Computed values

Q: What does r²SCAN give for a neutral Ti-on-Ir antisite in TiIr2In [I4/mmm] (32-atom cell)?
A: The avg. 1NN radial relaxation around the defect (+ outward, − inward) is 0.027 Å and the maximum host-atom displacement is 0.103 Å.

Task: estimate the r²SCAN result for a neutral Cu_Pd center in Pd2CuIn4 [R-3m] (28-atom supercell, elemental reference states).
Answer: E_f 1.0 eV

Task: estimate the r²SCAN+SOC result for Hf3Si(111) surface [Pm-3m] (slab thickness = 9.7 Å).
Answer: average DOS within approximately ±0.2 eV of the Fermi level 0.953 states/eV per atom

Task: estimate the r²SCAN result for a thin film exposing the (100) face of Pd4Au4Ag (thickness ≈ 8 Å, indices referred to the ordered cell).
Answer: WF 5.1 eV

Task: estimate the HSE06 result for a neutral Sb_Ca center in Ca2Pd4InSb3 [P-4m2] (calculated in a cell of 30 atoms).
Answer: average DOS within approximately ±0.4 eV of the Fermi level 0.381 states/eV per atom

Q: What does LDA give for CoPt3(110) surface [P4/mmm] (slab thickness = 5.8 Å)?
A: The magnetic moment is 0.7 μ_B/atom.

Task: estimate the rVV10 result for NbMoS3Se [Cm].
Answer: mean interlayer d-spacing 6.200 Å

Task: estimate the MGGAC result for HfZr7N8 [C2/m].
Answer: average DOS within approximately ±0.4 eV of the Fermi level 0.326 states/eV per atom

Q: What does HSE06 give for the (11-20) surface of Ti4RuAlN2 [P-6m2] (4.4 Å film)?
A: The calculated electronic band gap is 0.0 eV.

Task: estimate the r²SCAN result for ThTlTe2Br(010) surface [P21/m] (slab thickness = 6.7 Å).
Answer: ionization energy 5.5 eV

Task: estimate the r²SCAN result for the (101) surface of Sc5RhAg4 [P4/mmm] (9.7 Å film).
Answer: surface energy σ 1.5 J m⁻²

Task: estimate the PBEsol result for a Te_Si center (site 2 of 3) in open-framework Si (Si24) [Cmcm] (1 out of 36) (remark: doubtful).
Answer: net μ_spin per cell 0.179 Bohr magnetons and maximum spin magnetic moment on a single atom 0.019 Bohr magnetons